YIn2N3 in C2/c was studied in PET-OMat-S (machine-learned potential) (remark: without LO-TO splitting), where its maximum zone-center phonon frequency (no LO-TO splitting) equals 553 cm⁻¹. W3Nb3Co7 intermetallic in #160 was studied in PET-OMat-S (machine-learned potential), where its Hill shear modulus equals 105.9 GPa, its isotropic Young's modulus in the Voigt–Reuss–Hill (VRH) scheme equals 274.6 GPa, its elastic stiffness constant C11 equals 382.9 GPa, its elastic stiffness constant C12 equals 148.1 GPa, its elastic stiffness constant C13 equals 135.3 GPa and its elastic stiffness constant C33 equals 418.8 GPa. Within HSE, LaB3O6 in C2 is found to have a theoretical lowest direct band-gap energy E_dir of 6.939 eV. CGe2SnZr2 in #119 (-4.5% biaxial (001) strain at constant perpendicular cell length) was studied in r²SCAN, where its mean nearest-neighbour (NN) spacing equals 2.335 Å, its shortest Ge–neighbor distance in the first coordination shell equals 2.529 Å and its longest Ge bond length in the first coordination shell equals 2.632 Å. Within r²SCAN, EuS in Fm-3m (remark: doubtful: it includes the strain energy of another functional's geometry) is found to have an E_f of -2.46 eV per atom. When it is measured, the formation enthalpy is -443.5 kJ/mol. Within DFT-LDA, the niobium tungsten molybdenum sulfide NbWMo2S8 in #187 (at a pressure of 0.5 GPa) is found to have a theoretical bandgap of 0.00 eV. Within PBE+D3(BJ), the tungsten molybdenum sulfide WMoS4 in #51 (at a pressure of 2 GPa) is found to have an orientationally averaged effective hole mass (harmonic average) of 0.622 m₀. GePt2Si in #51 (-1% (001) biaxial strain) was studied in PET-OMAD-S (machine-learned potential), where its volume per atom equals 14.9 Å³ per atom.